DFT results

| compound | system | theory | remark | isotropic part of the ⁶⁷Zn hyperfine interaction [MHz] | ⁶⁷Zn HFC tensor principal value of least magnitude [MHz] | principal ⁶⁷Zn hyperfine coupling constant of intermediate magnitude [MHz] | largest-magnitude ⁶⁷Zn A-tensor principal component [MHz] |
|---|---|---|---|---|---|---|---|
| non-crystalline Ga-Zn oxide of metal composition Ga:Zn = 1:5 | Zn atom (neighbours O at 1.94, 1.95 and 1.96 Å; nearest metal Zn at 2.51 Å; 2.25 Å from the defect) with the most spin in its sphere at an O vacancy holding one H (charge 0; as H on metal; the missing O was bonded to 5 Zn; nearest metals Zn at 2.0 Å, Zn at 2.2 Å, Zn at 2.2 Å, Zn at 2.4 Å and Zn at 2.5 Å) | HSE06 on r²SCAN geometries | not checked against measurements; a learned potential made the glass; it may ionize in a larger cell; the isotropic part lacks core polarization; this form is never the stable one in HSE06 | 350 | 337 | 340 | 373 |
| non-crystalline Ga-Zn oxide of metal composition Ga:Zn = 1:2 | Zn atom (neighbours O at 1.91, 1.93, 2.11 and 2.48 Å; nearest metal Ga at 2.87 Å; 1.88 Å from the defect) at an O vacancy (charge +1; the missing O was bonded to 1 Ga and 2 Zn; nearest metals Ga at 1.6 Å, Zn at 1.9 Å, Zn at 2.1 Å, Ga at 2.9 Å and Zn at 3.4 Å) | r2SCAN meta-GGA | not checked against measurements; a learned potential made the glass; the isotropic part lacks core polarization; this form is never the stable one in HSE06 | 19.2 | 8.9 | 16.2 | 32.6 |
| amorphous In-Zn oxide (In:Zn = 1:2) | Zn atom (neighbours O at 1.90, 1.91 and 1.94 Å; nearest metal In at 2.97 Å; 1.89 Å from the defect) at an O vacancy with one H 2.0 Å away (charge 0; as H on metal; the missing O was bonded to 2 In and 2 Zn; the metals nearest to the vacant site are Zn at 1.9 Å, In at 2.0 Å, In at 2.2 Å, Zn at 3.0 Å and Zn at 3.3 Å) | HSE06 on r²SCAN geometries | not checked against measurements; a learned potential made the glass; it may ionize in a larger cell; the isotropic part lacks core polarization; this form is never the stable one in HSE06 | 67.7 | 61.0 | 62.7 | 79.5 |
| amorphous oxide with a metal composition of In:Ga:Zn = 2:1:2 | Zn atom (neighbours O at 1.87, 1.95, 1.98 and 1.99 Å; nearest metal Zn at 2.59 Å; 2.16 Å from the defect) at an O vacancy with one H 3.8 Å away (charge 0; as H on metal; the missing O was bonded to 2 In and 1 Zn; the metals nearest to the vacant site are Zn at 1.6 Å, Ga at 1.8 Å, Zn at 2.2 Å, Zn at 3.1 Å and In at 3.1 Å) | LAK on r²SCAN geometries | not checked against measurements; a learned potential made the glass; the isotropic part lacks core polarization; this form is never the stable one in HSE06 | -11.3 | -10.9 | -11.1 | -11.9 |
| amorphous oxide with a metal composition of In:Ga:Zn = 1:3:6 | Zn atom (neighbours O at 1.95, 1.97, 2.00 and 2.12 Å; nearest metal Zn at 2.82 Å; 4.72 Å from the defect) at an O vacancy holding one H (charge 0; as H on metal; the missing O was bonded to 1 In, 2 Ga and 1 Zn; nearest metals Zn at 1.7 Å, Ga at 1.9 Å, Ga at 2.3 Å, In at 2.7 Å and Ga at 3.2 Å) | r2SCAN meta-GGA | not checked against measurements; a learned potential made the glass; it may ionize in a larger cell; the isotropic part lacks core polarization; this form is never the stable one in HSE06 | 35.3 | 30.0 | 32.3 | 43.5 |
| amorphous oxide with a metal composition of In:Ga:Zn = 5:1:6 | Zn atom (neighbours O at 1.91, 1.91 and 2.15 Å; nearest metal Ga at 2.78 Å; 1.67 Å from the defect) at an O vacancy holding one H (charge 0; as H on metal; the missing O was bonded to 1 In, 1 Ga and 1 Zn; nearest metals Zn at 1.7 Å, Ga at 1.8 Å, In at 2.3 Å, Zn at 3.4 Å and Zn at 3.5 Å) | r2SCAN meta-GGA | not checked against measurements; a learned potential made the glass; it may ionize in a larger cell; the isotropic part lacks core polarization; this form is never the stable one in HSE06 | 119 | 108 | 113 | 136 |
| non-crystalline In-Zn oxide of metal composition In:Zn = 1:1 | Zn atom (neighbours O at 1.87, 1.93 and 1.95 Å; nearest metal Zn at 2.69 Å; 4.74 Å from the defect) at an O vacancy holding one H (charge 0; as H on metal; the missing O was bonded to 1 In and 2 Zn; nearest metals Zn at 1.8 Å, Zn at 1.9 Å, In at 2.7 Å, Zn at 3.2 Å and Zn at 3.7 Å) | r2SCAN meta-GGA | not checked against measurements; a learned potential made the glass; the isotropic part lacks core polarization; this form is never the stable one in HSE06 | -2.5 | -7.6 | -8.1 | 8.2 |
| amorphous oxide with a metal composition of In:Ga:Zn = 1:1:4 | Zn atom (neighbours O at 1.95, 1.97 and 1.97 Å; nearest metal Zn at 2.72 Å; 2.11 Å from the defect) at an O vacancy (charge +1; the missing O was bonded to 4 Zn; nearest metals Zn at 1.8 Å, Zn at 2.1 Å, Zn at 3.1 Å, Zn at 3.2 Å and In at 3.4 Å) | LAK on r²SCAN geometries | not checked against measurements; a learned potential made the glass; it may ionize in a larger cell; the isotropic part lacks core polarization; this form is never the stable one in HSE06 | 246 | 236 | 237 | 266 |
| amorphous In-Zn oxide (In:Zn = 1:5) | Zn atom (neighbours O at 1.97, 2.00 and 2.02 Å; nearest metal Zn at 2.72 Å; 1.91 Å from the defect) with the most spin in its sphere at an O vacancy with one H 2.1 Å away (charge 0; as H on metal; the missing O was bonded to 4 Zn; the metals nearest to the vacant site are Zn at 1.9 Å, Zn at 2.0 Å, Zn at 2.1 Å, Zn at 2.4 Å and Zn at 2.7 Å) | LAK on r²SCAN geometries | not checked against measurements; a learned potential made the glass; it may ionize in a larger cell; the isotropic part lacks core polarization; this form is never the stable one in HSE06 | 319 | 309 | 310 | 337 |
| amorphous oxide with a metal composition of In:Ga:Zn = 1:2:1 | Zn atom (neighbours O at 1.93, 1.93 and 2.08 Å; nearest metal Ga at 2.81 Å; 2.14 Å from the defect) at an O vacancy with one H 2.0 Å away (charge 0; as H on metal; the missing O was bonded to 2 Ga and 1 Zn; the metals nearest to the vacant site are Ga at 1.6 Å, Zn at 2.1 Å, Ga at 2.3 Å, Ga at 3.1 Å and Zn at 3.1 Å) | HSE06 on r²SCAN geometries | not checked against measurements; a learned potential made the glass; the isotropic part lacks core polarization; this form is never the stable one in HSE06 | 226 | 214 | 217 | 245 |